Calculated properties

TiTaN2 [P-3m1] by GGA-PBE => elastic constant C13 160.7 GPa, elastic constant C33 666.7 GPa, elastic constant C44 192.5 GPa, Poisson's ratio (Hill average) 0.220, longitudinal speed of sound in a polycrystal 7.360 km/s, transverse speed of sound in a polycrystal 4.411 km/s
Cu6PtPd [Fm-3m] by WC => density of states at the Fermi level 0.409 states/eV per atom